Q: What does DFT (r2SCAN) give for ZrTiO4 (space group Cmm2)?
A: The hydrostatic charge constant (d$_h$) is 11.9 pC/N, the minimum principal converse piezoelectric coefficient d with the field along the polar axis is -5.7 pC/N, the maximum shear piezoelectric coefficient is 23.8 pC/N and the maximum thickness-shear electromechanical coupling coefficient k² is 8.2 %.

Task: estimate the DFT (r2SCAN) result for rhombohedral BaSrTi$_2$O$_6$ (barium strontium titanium oxide) (space group R3m).
Answer: hydrostatic charge constant (d$_h$) 29.3 pC/N, minimum principal converse piezoelectric coefficient d with the field along the polar axis 5.9 pC/N, maximum shear piezoelectric coefficient 338.8 pC/N and maximum thickness-shear electromechanical coupling coefficient k² 74.0 %

Q: What does DFT (r2SCAN) give for hexagonal La$_3$CuGeO$_7$ (space group P6$_3$)?
A: The hydrostatic charge constant (d$_h$) is 1.8 pC/N, the minimum principal converse piezoelectric coefficient d with the field along the polar axis is -4.8 pC/N, the maximum shear piezoelectric coefficient is 13.1 pC/N and the maximum thickness-shear electromechanical coupling coefficient k² is 2.7 %.